Computed values

## (101)-oriented α-cristobalite SiO2 capped with 4.9 Cl atoms per nm² of surface, butanethiol adsorbed, surface cell area 1.63 nm²
r2SCAN+rVV10 results
change in the cell's dipole moment on adsorption (positive if its positive end points outward): 0.06 e Å
zero-point correction to the adsorption energy: 0.03 eV
harmonic entropy of adsorption (250 °C, 1 bar): -165 J/(mol K)